Calculated properties

Calculations on an H atom (neighbours Zn at 1.86 Å (which has 3 O), In at 1.91 Å (4 O), Zn at 1.98 Å (3 O); nearest O at 2.81 and 2.83 Å) at an O vacancy holding one H (charge +1; as H on metal; the missing O was bonded to 1 In and 3 Zn; nearest metals In at 1.8 Å, Zn at 2.1 Å, Zn at 2.3 Å, Zn at 3.1 Å and Zn at 3.3 Å) in a-In-Zn-O (cation ratio In:Zn = 1:1) with HSE06 on r²SCAN geometries (remark: such values missed their lab check, which had only other elements; a learned potential made the glass; includes a lasting rearrangement of the glass; the sign means little, as η is near 1) yield an electric quadrupole coupling constant C_Q of the ²H nucleus of -0.032 MHz and an asymmetry parameter η of the electric field gradient tensor of 0.85.
With HSE06 on r²SCAN geometries, we obtain for an H atom (neighbours Ga at 1.57 Å (which has 3 O), In at 2.15 Å (5 O); nearest O at 2.62 and 2.65 Å) at an O vacancy holding one H (charge -1; as H on metal; the missing O was bonded to 1 In and 2 Ga; nearest metals Ga at 1.8 Å, In at 2.4 Å, Ga at 2.8 Å, In at 3.4 Å and Ga at 3.5 Å) in amorphous In-Ga-Zn-O (In:Ga:Zn = 3:2:1) (remark: such values missed their lab check, which had only other elements; a learned potential made the glass; it may ionize in a larger cell; metals trap two of the electrons, and in HSE06 such forms are almost never as stable as charge +1) an electric quadrupole coupling constant C_Q of the ²H nucleus of 0.079 MHz and an asymmetry parameter η of the electric field gradient tensor of 0.20.
With HSE06 on r²SCAN geometries, we obtain for an H atom (neighbours Zn at 1.64 Å (which has 3 O), Zn at 1.69 Å (3 O); nearest O at 2.87 and 2.89 Å) at an O vacancy holding one H (charge +1; as H on metal; the missing O was bonded to 4 Zn; nearest metals Zn at 1.8 Å, Zn at 2.1 Å, Zn at 2.7 Å, Zn at 2.8 Å and Ga at 3.5 Å) in amorphous In-Ga-Zn-O (In:Ga:Zn = 1:3:6) (remark: such values missed their lab check, which had only other elements; a learned potential made the glass) an electric quadrupole coupling constant C_Q of the ²H nucleus of 0.067 MHz and an asymmetry parameter η of the electric field gradient tensor of 0.44.
With LAK on r²SCAN geometries, we obtain for an H atom (neighbours Ga at 1.61 Å (which has 3 O), Ga at 1.89 Å (4 O); nearest O at 2.35 and 2.60 Å) at an O vacancy holding one H (charge +1; as H on metal; the missing O was bonded to 2 Ga and 2 Zn; nearest metals Ga at 1.8 Å, Ga at 1.9 Å, Zn at 2.5 Å, Zn at 2.7 Å and Zn at 3.3 Å) in amorphous In-Ga-Zn-O (In:Ga:Zn = 1:1:4) (remark: such values missed their lab check, which had only other elements; a learned potential made the glass; includes a lasting rearrangement of the glass) an electric quadrupole coupling constant C_Q of the ²H nucleus of 0.082 MHz and an asymmetry parameter η of the electric field gradient tensor of 0.14.